Calculated properties

| crystal | space group | case | functional | remark | result | experiment |
|---|---|---|---|---|---|---|
| L12 Ag3Mg | Pm-3m | (111) surface, 7.2 Å film | PBE+D3(BJ) | doubtful: the k-mesh, or the interpolation on it, may be too coarse | D(E) averaged from about 0.2 eV below to about 0.2 eV above E$_{F}$ 0.415 states/eV per atom | - |
| Hf$_{4}$CN(100) slab | No. 65 | film thickness 7.6 Å | PBEsol | - | D(E) averaged from about 0.2 eV below to about 0.2 eV above E$_{F}$ 0.834 states/eV per atom | - |
| W(110) slab | No. 229 | film thickness 6.7 Å | PBEsol | - | D(E) averaged from about 0.2 eV below to about 0.2 eV above E$_{F}$ 0.891 states/eV per atom | - |
| η-AuSn$_{4}$ | No. 68 | - | PBEsol | - | D(E) averaged from about 0.2 eV below to about 0.2 eV above E$_{F}$ 0.455 states/eV per atom | - |
| CsRb3 | Fm-3m | - | revPBE | - | D(E) averaged from about 0.2 eV below to about 0.2 eV above E$_{F}$ 0.953 states/eV per atom; average Fermi velocity 5.375 10⁵ m/s | - |
| AuCu3-type ScIn3 | Pm-3m | (111) surface, 5.1 Å film | LDA | doubtful | D(E) averaged from about 0.2 eV below to about 0.2 eV above E$_{F}$ 1.011 states/eV per atom | - |
| epsilon-Ag3Sn | Pmmn | - | PBEsol | - | D(E) averaged from about 0.2 eV below to about 0.2 eV above E$_{F}$ 0.261 states/eV per atom | - |
| PdAs$_{2}$ | - | (001) film, approximately 9 Å thick, with Sb on the outermost As sites | r2SCAN | - | D(E) averaged from about 0.2 eV below to about 0.2 eV above E$_{F}$ 0.368 states/eV per atom | - |
| rock-salt TbSe | - | - | PBE | - | D(E) averaged from about 0.2 eV below to about 0.2 eV above E$_{F}$ 5.062 states/eV per atom; average Fermi velocity 0.592 10⁵ m/s; electron spin polarization in an energy window around E$_{F}$ -93.97 %; maximum local spin moment 5.653 μB | ordered moment = 7.5 μB (for Tb, 4.2 K) |
| WSi$_{2}$ | - | (001) film, approximately 8 Å thick, with As on the outermost Si sites | PBE | - | D(E) averaged from about 0.2 eV below to about 0.2 eV above E$_{F}$ 0.659 states/eV per atom | - |
| TiAl | No. 187 | - | PBEsol | - | D(E) averaged from about 0.2 eV below to about 0.2 eV above E$_{F}$ 1.285 states/eV per atom; average Fermi velocity 2.906 10⁵ m/s | - |
| Ba3Al2Si2 | Immm | - | PBE | - | D(E) averaged from about 0.2 eV below to about 0.2 eV above E$_{F}$ 0.481 states/eV per atom | - |